Simulation summary

Calculations on the point defect In_{B} (3-fold site) in α-lanthanum metaborate (1 in 12) with HSE06 yield a calculated largest energy gap near the Fermi level of 5.986 eV and a calculated occupied-unoccupied gap of 5.986 eV.
Calculations on a BiAu2Mg(110) slab (P4/mmm, tetragonal) (9.7 Å film) with HSE12s yield a N(E) within ~0.2 eV of EF of 0.276 states/eV per atom.